First-principles data

According to DFT (LDA), Cu1 Ge2 Hf1 (P4/nmm) (remark: doubtful: it includes the strain energy of another functional's geometry) has a formation energy from the elements of -0.48 eV per atom. At the DFT-HSE06 level, the (10-10) facet of Ba2 Mg1 Sn6 (P-3m1) (d_slab = 18.0 Å) (remark: doubtful) shows a N(E) within ~0.2 eV of EF of 0.240 states/eV per atom. According to DFT-PBEsol, a Bi_Te center (next to 1 Cd and 3 Zn) in Cd1 Mg1 Te4 Zn2 (R3m) (on 1 of 16 sublattice sites) (remark: doubtful: the moment doesn't fit the electron count, so bands are partly filled on this k-mesh) has a total magnetic moment per cell of 0.556 μB and a maximum site-projected spin moment of 0.108 μB. At the DFT-PBEsol level, Li substituting for Mg in MgRhZn (I4mm) (1 in 9) shows a N(E) within ~0.4 eV of EF of 0.292 states/eV per atom.